We ran RPBE//r²SCAN+rVV10 on the reaction Si-H* + InMe3 → Si-InMe2* + CH4 (ligand exchange on a hydrogen-ended surface) on Si(111), with one H on each top Si atom (1.15 nm² cell) (remark: not checked against measurements) and found that its transition-state energy above the adsorbed reactants is 1.34 eV, its ΔETS (vs. separated reactants) is 1.52 eV, its reverse activation energy relative to the adsorbed products is 2.21 eV and its overall barrier height including desorption, max(Ej − Ei) over all states i and later states j is 1.52 eV.
We ran r²SCAN+rVV10 on the etch step (*O)3SiF + HF(g) → (*O)2SiF2 + *OH (HF breaking the Si-O back bond) on amorphous SiO2 (4.1 OH/nm²) (Si site with initial d(Si–F) = 1.59 Å and d(Si–O) = 1.60, 1.63, 1.63 Å, 1.45 nm² supercell) (remark: this method missed its lab check on barriers; one patch of a glass that a learned potential made; one site of one small amorphous model; the reference surface relaxed to a lower form; the surface is metastable, as it has a lower form) and found that its ΔE‡ relative to the adsorbed state is 1.17 eV, its ΔETS (relative to the separated reactants) is 0.59 eV and its energy barrier for the back reaction is 1.72 eV.
When the reaction N-AlMe2* + NH3 + NH3 → N-AlMe(NH2)* + CH4 + NH3 (co-reactant's ligand exchange; following N-H* + AlMe3 → N-AlMe2* + CH4; the grafted Al is bonded to one N and two NH2 of the surface) on β-Si3N4(0001) with mixed NH2 (6.0 per nm²) and NH (6.0 per nm²) termination (lateral cell area of 1.50 nm²) is calculated with ωB97M-V//r²SCAN+rVV10 (remark: r2SCAN+rVV10 missed its lab check on barriers), the transition-state energy relative to the adsorbed state is 1.90 eV and the energy of the transition state above the separated reactants is 1.18 eV.